ScBaS₂F [P4/mmm, #123], calculated at 600 K
functional: DFT-r2SCAN
phonon frequency below which 50% of the heat is carried: 132 cm-1
phonon frequency below which 90% of the heat is carried: 291 cm-1

Hg3BeS4 [I-42m], at 300 K
functional: DFT-r2SCAN
phonon frequency below which 50% of the heat is carried: 24 cm-1
phonon frequency below which 90% of the heat is carried: 190 cm-1

copper magnesium gallium selenide CuMg₂GaSe₄ [I-42m, #121], calculated at 300 K
functional: DFT-r2SCAN
phonon frequency below which 50% of the heat is carried: 36 cm-1
phonon frequency below which 90% of the heat is carried: 90 cm-1

francium calcium hydride Fr₂CaH₄ [I4/mmm, #139], calculated at 300 K
functional: DFT-r2SCAN
phonon frequency below which 50% of the heat is carried: 30 cm-1
phonon frequency below which 90% of the heat is carried: 160 cm-1

Cm6HfO12 [R-3], at 600 K
functional: DFT-r2SCAN
phonon frequency below which 50% of the heat is carried: 41 cm-1
phonon frequency below which 90% of the heat is carried: 108 cm-1

magnesium ruthenium oxide MgRu₂O₆ [P4₂/mnm, #136], calculated at 600 K
functional: DFT-r2SCAN
phonon frequency below which 50% of the heat is carried: 86 cm-1
phonon frequency below which 90% of the heat is carried: 244 cm-1

cesium manganese telluride Cs₂Mn₃Te₄ [Ibam, #72], calculated at 300 K
functional: r2SCAN+rVV10
phonon frequency below which 50% of the heat is carried: 30 cm-1
phonon frequency below which 90% of the heat is carried: 64 cm-1

magnesium cadmium zinc oxide Mg₃₀CdZnO₃₂ [P4/mmm, #123], calculated at 600 K
functional: DFT-r2SCAN
phonon frequency below which 50% of the heat is carried: 68 cm-1
phonon frequency below which 90% of the heat is carried: 300 cm-1

tantalum vanadium oxide TaVO₅ [P4/n, #85], calculated at 600 K
functional: DFT-r2SCAN
phonon frequency below which 50% of the heat is carried: 68 cm-1
phonon frequency below which 90% of the heat is carried: 324 cm-1

Zn₂Na₂Si₂O₇ [Ama2, #40], calculated at 600 K
functional: DFT-r2SCAN
phonon frequency below which 50% of the heat is carried: 57 cm-1
phonon frequency below which 90% of the heat is carried: 141 cm-1

AcBrClF [R3m], at 300 K
functional: r2SCAN+rVV10
phonon frequency below which 50% of the heat is carried: 35 cm-1
phonon frequency below which 90% of the heat is carried: 87 cm-1

pyrite-type RuS₂ [Pa-3, #205], calculated at 300 K
functional: DFT-r2SCAN
phonon frequency below which 50% of the heat is carried: 110 cm-1
phonon frequency below which 90% of the heat is carried: 279 cm-1